DFT results

We ran PBEsol on the (10-10) face of Ti3Pd4In2 [P-3m1, trigonal] (thickness t = 11.5 Å) and found that its surface energy σ is 1.71 J/m². We ran PBEsol on the (010) face of Sc6Se2S3 [C2/m, monoclinic] (thickness t = 16.4 Å) and found that its surface energy σ is 1.14 J/m². When the (10-10) face of Ba2SrAu6 [P6/mmm, hexagonal] (thickness t = 7.1 Å) is calculated with r2SCAN, the surface energy σ is 0.74 J/m². When the (11-20) surface of WC-type ZrSe [P-6m2] (15.9 Å film) is calculated with LDA (remark: doubtful: it includes the strain energy of another functional's geometry), the surface energy σ is 1.73 J/m².